Simulation summary

Within RPBE, a vacant Si site on the Si-terminated (101) facet of LaSi2 (structure type ThSi2) (ideal truncation of the bulk crystal) (remark: not checked against measurements; its lowest form is 2 × Si vacancy plus Si adatom; a lower form of the defect may exist; may not be converged with the cell's size; another, rearranged cut of this plane is lower; this ideal face wouldn't be stable in equilibrium) is found to have an effective formation energy (against the bulk, stoichiometric crystal at 300 °C) of -0.65 eV.
Within GGA-PBEsol, an adatom of niobium on the C40 NbSi2(10-12) surface whose outermost layer is silicon (ideal bulk truncation, energetically most favorable termination) (remark: not checked against measurements; its lowest form is Nb on Si's site plus Si adatom; this ideal face wouldn't be stable in equilibrium) is found to have an effective formation energy (against the bulk, stoichiometric crystal at 300 °C) of 1.50 eV.